At the r2SCAN ΔSCF on HSE06 geometries level, a Zr atom (bonded to 5 O at 1.94 to 2.24 Å and 1 Si at 2.88 Å; 2.0 Å from the defect's centre; 1.3 Å into the amorphous ZrO2 from the interface) at an O vacancy (charge 0; 0.3 Å into the amorphous ZrO2 from the interface) in a stack of amorphous ZrO2 on amorphous SiO2 (remark: atoms' shifts narrowly missed their lab check; one small model of the interface) shows a Zr 3d chemical shift from the average binding energy in the bulk-like region of the amorphous ZrO$_2$ in the absence of the defect of -0.48 eV. According to HSE06 ΔSCF on r2SCAN geometries, Ta on Hf's site next to Zr on Hf's site in monoclinic HfO2 in P21/c (charge +1, atom: Zr with 7 O at 2.03 to 2.33 Å, part of the defect) (remark: such values missed their lab check, which had only other elements) has a Zr 3d core-level shift with respect to Zr_Hf in the 0 charge state of 0.18 eV. According to PBEsol ΔSCF on HSE06 geometries, a Zr atom (bonded to 6 O at 2.03 to 2.44 Å; 2.1 Å from the defect's centre; 4.8 Å into the amorphous Hf0.5Zr0.5O2 from the other interface) at an O vacancy (charge 0; 5.6 Å into the amorphous Hf0.5Zr0.5O2 from the interface) in a stack of amorphous Hf$_{0.5}$Zr$_{0.5}$O$_2$ on an amorphous SiO$_2$ substrate (remark: atoms' shifts narrowly missed their lab check; one small model of the interface; includes a wider rearrangement of the stack) has a Zr 3d core-level shift relative to the same atom in the defect-free structure of -1.17 eV, an initial-state term of ΔE$_B$(Zr 3d) relative to the same atom in the defect-free model of -0.47 eV and a ΔE$_B$^final(Zr 3d), screening term only, vs. the same atom without the defect of -0.70 eV. According to r2SCAN ΔSCF, Sr on Hf's site next to a vacancy of O in HfZrO4 in Pc (polar orthorhombic phase, Hf and Zr in alternate (001) planes, charge 0, on the O site with 2 Hf at 2.04 to 2.13 Å and 1 Zr at 2.17 Å, atom: Zr with 6 O at 2.01 to 2.18 Å, 2.4 Å from the defect) (remark: such values missed their lab check, which had only other elements) has a Zr 3d core-level binding energy shift from the defect-free crystal of 0.02 eV, an initial-state contribution to the Zr 3d core-level shift relative to the perfect crystal of 0.03 eV and a screening contribution to the Zr 3d binding-energy shift with respect to the pristine crystal of -0.01 eV.